{"compound": "TlLuSe2", "space_group": "No. 166", "method": "r²SCAN+rVV10", "formation energy from the elements [eV/atom]": -1.5}
{"compound": "magnesium metaborate (MgB2O4)", "space_group": "No. 14", "method": "PBE0", "mean atomic volume [Å³/atom]": 9}
{"compound": "PrCoAl4", "space_group": "No. 51", "method": "GGA-PBE", "mean atomic volume [Å³/atom]": 18}
{"compound": "CaMnIrO6", "space_group": "No. 149", "system": "transition: Néel", "method": "PBE force theorem, Monte Carlo", "Néel temperature T_N from force-theorem exchange parameters [K]": 231}
{"compound": "PbSiSe3", "space_group": "No. 14", "method": "r²SCAN+rVV10", "remark": "the crystal is unstable", "decomposition energy for Se(s) loss [eV per Se atom]": 0.65}
{"compound": "chromium sulfide chloride (CrSCl)", "space_group": "No. 216", "method": "GGA-PBE", "max. atomic moment [Bohr magnetons]": 2.72, "magnetization [T]": 0.00, "energetic preference for ferromagnetism over the lowest-lying alternative ordering [meV per magnetic atom]": -6}
{"compound": "ZnSi(OH)6", "space_group": "No. 146", "method": "r²SCAN+rVV10", "calculated band gap [eV]": 5.2}
{"compound": "Lu2IrO6", "space_group": "P312", "method": "r²SCAN", "density [g/cm³]": 9.19, "cohesion energy [eV/atom]": 6.06}
{"compound": "Hg2MoSe2", "space_group": "No. 194", "method": "HSEsol", "mean atomic volume [Å³/atom]": 22}
{"compound": "Li2HfF6", "space_group": "P-31m", "method": "r²SCAN0", "calculated band gap [eV]": 11.2}
{"compound": "Ag2BeSiO4", "space_group": "No. 82", "method": "GGA-PBEsol", "mean atomic volume [Å³/atom]": 11}
{"compound": "KCaSb", "space_group": "No. 62", "method": "GGA-PBE", "formation energy from the elements [eV/atom]": -0.8}
{"compound": "Ni2O3", "space_group": "R-3", "measured": "Ni2O3 (phase not stated): density = 4.8 g/cm³", "method": "r²SCAN", "density [g/cm³]": 6.14, "energy relative to competing phases [meV per atom]": -28, "cohesion energy [eV/atom]": 4.65}
{"compound": "Rb3HgBr5", "space_group": "No. 140", "method": "r²SCAN+rVV10", "density [g/cm³]": 4.50, "energy relative to competing phases [meV per atom]": 16, "cohesion energy [eV/atom]": 2.70}
{"compound": "IrTe6I3", "space_group": "R-3c", "method": "r²SCAN+rVV10", "net spin moment [μB/atom]": 0.0}
{"compound": "SrMn2P2", "space_group": "No. 164", "method": "GGA-PBE", "formation energy from the elements [eV/atom]": -0.7}